Simulation summary

[TASK] stack of HfO2/nitrided SiO2 on Si(001), interface 1, the upper (001) face of Si against SiO2 (remark: one small model of the interface; the same calculation in HSE06 missed its lab check): valence band offset (VBM of Si less that of amorphous SiO2) = 3.54 eV, conduction band offset (CBM of amorphous SiO2 less that of Si) = 3.95 eV